Computed values

Ni$_6$PtPdCo$_6$Fe$_2$ (I$\bar{4}$2m, No. 121)
functional: PBE
remark: doubtful: it includes the strain energy of another functional's geometry
energy relative to the composition-weighted average of FeCo$_3$PtNi$_3$ and FeCo$_3$PdNi$_3$ in their P$\bar{4}$m2 forms: -2.231 meV atom⁻¹